First-principles data

When InSbSeTe2 in R3m, rhombohedral is calculated with LDA, the V/N is 27.9 Å³ per atom. We ran PBE on MgGeN2 (magnesium germanium nitride) in P-6m2, hexagonal and found that its lattice parameter a is 3.539 angstrom, its lattice constant c is 4.181 angstrom, its density is 4.575 g/cm^3 and its ⟨d_NN⟩ is 2.043 angstrom. In experiments on MgGeN2 (Pna21), the density is 4.41 g/cm³ (X-ray density, X-ray powder diffraction). When ordered Cd3P1.5As0.5 in R-3m, rhombohedral is calculated with PBE+D3(BJ) (remark: doubtful: it includes the strain energy of another functional's geometry), the E_f is 0.16 eV atom⁻¹. When B1 silver(I) chloride (+1.5% [001] uniaxial strain) is calculated with PET-MAD-S 1.6 (machine-learned potential), the E_strained − E_unstrained is 0.720 meV atom⁻¹ and the σ_uniaxial (tensile > 0) is 0.651 GPa. When Pt3NiGe2Si2 in Pm, monoclinic is calculated with PBEsol, the V/N is 14.8 Å³ per atom. When SnTe (tin monotelluride) in Fm-3m, cubic (in the GeTe lattice) is calculated with PBE, the ⟨d_NN⟩ is 3.000 angstrom and the mean Sn-site bond distance (CN = 6) is 3.000 angstrom. When Ti2N2S in Cmc2_1, orthorhombic (pressure: 4 GPa) is calculated with LDA, the V/N is 15.4 Å³ per atom. We ran LDA on TeMoO6 in P4/mbm, tetragonal (pressure: 20 GPa) (remark: doubtful) and found that its m_h* (harmonic average over directions) is 1.808 m₀. We ran LDA on GaAl3B2N6 in P3m1, trigonal and found that its m_h* (harmonic average over directions) is 0.714 m₀. When Ta3MoO6 in R3 is calculated with r2SCAN, the D(E) averaged from about 0.2 eV below to about 0.2 eV above E_F is 0.541 states/eV per atom. When the platinum indium telluride Pt8In2Te in P4/mmm, tetragonal ((001) biaxial strain, ε = -1.5%) is calculated with PBEsol, the D(E) averaged from about 0.4 eV below to about 0.4 eV above E_F is 0.421 states/eV per atom, the E_strained − E_unstrained is 5.040 meV atom⁻¹ and the half-trace of the in-plane stress tensor (compression negative) is -3.198 GPa. We ran PBE on the lithium iron copper oxide LiFe2CuO6 in R32, rhombohedral (in the LiOs2CuO6 lattice) and found that its net magnetic moment μ is 0.58 μB per atom.